Computed values

BaSrHf2O6 (P4/mmm), +2% uniaxial strain along [110] | PBE (remark: doubtful: the cells may differ in a second way, such as a distortion that only some of them made, so their differences needn't come from the stated change) | hole effective mass (harmonic mean over directions): 1.295 m₀ | strain energy: 2.801 meV/atom | longitudinal stress in uniaxial tension (+) or compression (−): 5.074 GPa
Hf₄SSe₇ (Cm), -2.4% biaxial strain in the (100) plane | LAK | hole effective mass (harmonic mean over directions): 0.274 m₀
BiSbSe₂Te, 2D slab | GLLB-SC | hole effective mass (harmonic mean over directions): 0.833 m₀
InAlC₃N₆ (R3c) | r²SCAN | hole effective mass (harmonic mean over directions): 1.622 m₀
SnBi₂PbO₆ (R32), at 6 GPa | r²SCAN | hole effective mass (harmonic mean over directions): 0.400 m₀
Ba2ZrTiO6 (Amm2) | WC (remark: doubtful) | hole effective mass (harmonic mean over directions): 1.218 m₀
ZnBe₃S₃Se (R3m) | PBEsol | hole effective mass (harmonic mean over directions): 0.428 m₀ | VRH shear modulus G: 50.36 GPa | isotropic Young's modulus in the Voigt–Reuss–Hill (VRH) scheme: 126.2 GPa | elastic tensor component C11: 155.4 GPa | elastic tensor component C12: 48.66 GPa
PbSrTi2O6 (Amm2) | PBE | hole effective mass (harmonic mean over directions): 1.494 m₀